DFT results

According to PBEsol on HSE06 geometries, interstitial O (charge -2; 0.7 Å into the amorphous HfO2 from the interface; nearest its centre are O at 0.0 Å, Zn at 2.0 Å and Hf at 2.1 Å) in a stack of amorphous In₃GaZn₂O₈ with an amorphous HfO₂ overlayer (remark: atoms' shifts narrowly missed their lab check; one small model of the interface; includes a wider rearrangement of the stack) has a defect-induced O 1s core-level binding energy shift (initial-state approximation, mean of 2 atoms at 2.9 Å from the defect centre) of -0.43 eV, a defect-induced initial-state ΔEB(O 1s) for one atom at a distance of 3.0 Å from the defect center of -0.18 eV, a defect-induced initial-state ΔEB(O 1s) for one atom at a distance of 3.1 Å from the defect center of -0.42 eV, a defect-induced initial-state ΔEB(In 3d) for one atom at a distance of 3.2 Å from the defect center of -0.39 eV, a defect-induced initial-state ΔEB(O 1s) for one atom at a distance of 3.3 Å from the defect center of -0.57 eV and a defect-induced chemical shift of the oxygen 1s binding energy (initial state, one atom, lower-valued of 2 environments at 3.4 Å from the defect centre) of -0.55 eV.

According to PBEsol on HSE06 geometries, an O vacancy with added N (charge +5; 2.1 Å into the amorphous InGaZnO4 from the interface; nearest its centre are N at 0.0 Å, O at 1.2 Å and O at 1.3 Å) in a stack of amorphous SiO2 on amorphous InGaZnO4 (remark: atoms' shifts narrowly missed their lab check; one small model of the interface; includes a wider rearrangement of the stack; an unsure alignment; atoms move off their sites; the passivant doesn't stay bonded at the defect) has a defect-induced initial-state ΔEB(O 1s) for one atom at a distance of 3.0 Å from the defect center of 0.58 eV, a defect-induced initial-state ΔEB(In 3d) for one atom at a distance of 3.2 Å from the defect center of 0.49 eV, a defect-induced initial-state ΔEB(O 1s) for one atom at a distance of 3.2 Å from the defect center of 1.17 eV, a defect-induced initial-state ΔEB(Ga 2p) for one atom at a distance of 3.3 Å from the defect center of 0.61 eV, a defect-induced initial-state ΔEB(O 1s) for one atom at a distance of 3.4 Å from the defect center of 1.26 eV and a defect-induced initial-state ΔEB(O 1s) for one atom at a distance of 3.6 Å from the defect center of 0.59 eV.

At the PBEsol on HSE06 geometries level, an O vacancy (charge 0; 4.2 Å into the amorphous ZrO2 from the interface; nearest its centre are Zr at 1.8 Å, Zr at 1.9 Å and O at 1.9 Å) in a stack of amorphous Al₂O₃ with an amorphous ZrO₂ overlayer (remark: atoms' shifts narrowly missed their lab check; one small model of the interface; includes a wider rearrangement of the stack) shows a defect-induced initial-state ΔEB(O 1s) for one atom at a distance of 3.6 Å from the defect center of -0.33 eV, a defect-induced initial-state ΔEB(Zr 3d) for one atom at a distance of 3.6 Å from the defect center of -0.24 eV, a defect-induced O 1s XPS binding energy shift in the initial-state approximation for an atom located 3.7 Å from the center of the defect, ranked 3rd of the 3 types there in descending order of value of -0.43 eV, an initial-state O 1s BE shift due to the defect for the atom with the 2nd highest of 3 distinct values 3.7 Å from its center of -0.09 eV and an initial-state ΔBE(O 1s) due to the defect (single atom, highest ΔBE of 3 site types 3.7 Å from defect center) of 0.24 eV.

At the PBEsol on HSE06 geometries level, an O vacancy (charge +2; 3.7 Å into the amorphous Al2O3 from the interface; nearest its centre are Al at 1.7 Å, O at 2.0 Å and O at 2.0 Å) in a stack of amorphous SiO₂ with an amorphous Al₂O₃ overlayer (remark: atoms' shifts narrowly missed their lab check; one small model of the interface; includes a wider rearrangement of the stack) shows a defect-induced initial-state ΔEB(O 1s) for one atom at a distance of 3.2 Å from the defect center of 0.15 eV, a defect-induced initial-state ΔEB(Al 2p) for one atom at a distance of 3.3 Å from the defect center of 0.72 eV, a defect-induced initial-state ΔEB(O 1s) for one atom at a distance of 3.3 Å from the defect center of 0.38 eV, a defect-induced initial-state ΔEB(O 1s) for one atom at a distance of 3.4 Å from the defect center of 1.13 eV and a defect-induced initial-state ΔEB(Al 2p) for one atom at a distance of 3.4 Å from the defect center of 0.88 eV.

At the PBEsol on HSE06 geometries level, an O vacancy (charge 0; 2.1 Å into the amorphous SiO2 from the SiO2/HfO2 interface nearest the channel's upper face; nearest its centre are Si at 1.3 Å, Si at 1.3 Å and O at 2.2 Å) in a stack of HfO2/SiO2 on Si(001) (remark: atoms' shifts narrowly missed their lab check; one small model of the interface) shows a defect-induced initial-state ΔEB(O 1s) for one atom at a distance of 2.7 Å from the defect center of -0.06 eV, a defect-induced initial-state ΔEB(Si 2p) for one atom at a distance of 3.4 Å from the defect center of 0.08 eV, a defect-induced chemical shift of the oxygen 1s binding energy (initial state, one atom, lower-valued of 2 environments at 3.5 Å from the defect centre) of -0.05 eV, a defect-induced ΔEB(O 1s) (initial state, one atom 3.5 Å from the defect center, higher of 2 distinct values there) of 0.04 eV, a defect-induced initial-state ΔEB(O 1s) for one atom at a distance of 3.6 Å from the defect center of 0.01 eV and a defect-induced initial-state ΔEB(Si 2p) for one atom at a distance of 3.6 Å from the defect center of 0.02 eV.

According to PBEsol on HSE06 geometries, N on O's site with added H (charge +6; 1.6 Å into the amorphous InGa3Zn2O8 from the interface; nearest its centre are O at 1.2 Å, N at 1.7 Å and H at 1.7 Å) in a stack of amorphous InGa₃Zn₂O₈ with an amorphous Al₂O₃ overlayer (remark: atoms' shifts narrowly missed their lab check; one small model of the interface; includes a wider rearrangement of the stack; an unsure alignment) has a defect-induced ΔEB(O 1s) (initial state, one atom 4.0 Å from the defect center, higher of 2 distinct values there) of 0.59 eV, a defect-induced initial-state ΔEB(Zn 2p) for one atom at a distance of 4.2 Å from the defect center of 0.75 eV, a defect-induced initial-state ΔEB(O 1s) for one atom at a distance of 4.4 Å from the defect center of 0.72 eV, a defect-induced initial-state ΔEB(O 1s) for one atom at a distance of 4.5 Å from the defect center of 0.54 eV and a defect-induced initial-state ΔEB(In 3d) for one atom at a distance of 4.5 Å from the defect center of 0.76 eV.

At the PBEsol on HSE06+D3(BJ) geometries level, an O dangling bond (backed by one Hf) with Cl in place of the O (charge 0; 1.2 Å into the amorphous HfO2 from the interface; nearest its centre are Cl at 0.0 Å, Hf at 2.4 Å and O at 3.0 Å) in a stack of amorphous HfO2 on monolayer WSe2 (remark: atoms' shifts narrowly missed their lab check; one small model of the interface) shows a defect-induced ΔEB(O 1s) (initial state, averaged over 2 atoms 3.4 Å from the defect center, lower of 2 distinct values there) of 0.03 eV, a defect-induced ΔEB(O 1s) (initial state, one atom 3.4 Å from the defect center, higher of 2 distinct values there) of 0.08 eV, a defect-induced initial-state ΔEB(O 1s) for one atom at a distance of 3.5 Å from the defect center of -0.04 eV, a defect-induced initial-state ΔEB(Se 3d) for one atom at a distance of 3.7 Å from the defect center of -0.04 eV, a defect-induced initial-state ΔEB(Hf 4f) for one atom at a distance of 3.7 Å from the defect center of -0.04 eV and a defect-induced initial-state ΔEB(Hf 4f) for one atom at a distance of 3.8 Å from the defect center of 0.00 eV.

At the PBEsol on HSE06 geometries level, an O vacancy with 2 Al in place of 2 Hf beside it (charge -2; 1.3 Å into the monoclinic HfO2 from the interface; nearest its centre are Al at 1.2 Å, Al at 1.6 Å and O at 2.4 Å) in a stack of layer of (001)-oriented m-HfO₂ with an amorphous SiO₂ underlayer (remark: atoms' shifts narrowly missed their lab check; one small model of the interface; includes a wider rearrangement of the stack) shows a defect-induced chemical shift of the oxygen 1s binding energy (initial state, one atom, lower-valued of 2 environments at 2.4 Å from the defect centre) of -0.77 eV, a defect-induced ΔEB(O 1s) (initial state, one atom 2.4 Å from the defect center, higher of 2 distinct values there) of -0.70 eV, a defect-induced initial-state ΔEB(O 1s) for one atom at a distance of 2.5 Å from the defect center of -0.45 eV, a defect-induced chemical shift of the oxygen 1s binding energy (initial state, one atom, lower-valued of 2 environments at 2.6 Å from the defect centre) of -0.74 eV, a defect-induced ΔEB(O 1s) (initial state, one atom 2.6 Å from the defect center, higher of 2 distinct values there) of -0.43 eV and a defect-induced initial-state ΔEB(O 1s) for one atom at a distance of 2.8 Å from the defect center of -0.76 eV.